Simulation summary

We ran DFT (r2SCAN) on a neutral Ir vacancy (site 3 of 4) in Ti2Ir9Ni (P4/mmm) (48-atom cell, from the pure elements) and found that its E_form is 2.65 eV.
We ran DFT-PBEsol on Cd3SeTe2 (Cc, monoclinic) and found that its cell volume per atom is 32.0 A^3/atom.
We ran hybrid DFT (HSE06) on CuCoSnSe4 (Imma, orthorhombic) and found that its cell volume per atom is 20.9 A^3/atom.
When H substituting for O (3-fold site) in Ba3WO6 (C2/m) (1 in 24) is calculated with DFT (r2SCAN), the lattice constant a is 10.54 Å, the b is 6.129 Å, the lattice parameter c is 6.313 Å, the average distance from the dopant site to its nearest neighbor is 1.987 Å and the change in average atomic volume is 0.147 %.